Calculations on ZrCrGe [Pnma] with r2SCAN yield a G-modulus of 77.4 GPa, a modulus of elasticity in tension of 191 GPa, a transverse contraction ratio of 0.24, a theoretical density of 6.93 g/cc, a hydrostatic bulk modulus of 121 GPa and a universal anisotropy index A^U of 0.58.
With r2SCAN, we obtain for Sc2PtGe2 [No. 127] a ħω_p (intraband, unscreened) of 2.24 eV, a minimum principal-axis bare plasma energy ħω_p,min of 1.88 eV, a lowest plasmon energy of 15.89 eV, a solar absorptance at zero transmittance of 52 %, a T_vis of a 10 nm film of 26 % and a width of the hyperbolic region of 0.00 eV.
With r2SCAN, we obtain for EuPdZn [Pnma] a NN Pd–Zn separation of 2.64 Å and a NN Eu–Pd separation of 3.07 Å.
With r2SCAN, we obtain for SrMgZn11 [No. 12] a ⟨q_Bader⟩(Sr) of 1.29 e, a ⟨q_Bader⟩(Mg) of 1.52 e and a ⟨q_Bader⟩(Zn) of -0.26 e.
Calculations on InPO4 [No. 82] with r2SCAN yield a formation energy per atom of -2.13 eV per atom.
Calculations on CuAlTeO6 [No. 102] with r2SCAN shifted to the HSE06 gap yield an ordinary refractive index at 589 nm of 2.81 and a refractive index along the c axis at 589 nm of 2.63.
Calculations on PdAg5Au6 [No. 12] with r2SCAN yield a density of states at the Fermi energy of 0.26 per eV per atom.
With r2SCAN, we obtain for BaCu4Sn2 [No. 140] a formation energy per atom of -0.23 eV per atom.
Calculations on Cs2Mg(SeO3)2 [No. 166] with r2SCAN + spin-orbit coupling yield an electronic band gap at the r2SCAN+SOC level of 5.06 eV.
Calculations on Li5CrI8 [No. 65] with r2SCAN+U+rVV10 shifted to the HSE06 gap yield a long-wavelength refractive index of 2.16, a high-frequency dielectric constant of 4.67, a n(589 nm) of 2.46, a Δn(λ → ∞) of 0.012, a birefringence at 589 nm of 0.034 and an absorption threshold for vertical transitions at α = 1 μm⁻¹ of 2.23 eV.
With r2SCAN, we obtain for ZrTiGa2 [No. 123] a G-modulus of 70.1 GPa, a modulus of elasticity in tension of 174 GPa, a transverse contraction ratio of 0.24, a theoretical density of 6.72 g/cc, a hydrostatic bulk modulus of 113 GPa and a universal anisotropy index A^U of 0.55.
Calculations on CsThS3 [No. 12] with r2SCAN+rVV10 yield a S–S nearest-neighbor distance of 2.08 Å, a NN Th–S separation of 2.75 Å and a NN Cs–S separation of 3.38 Å.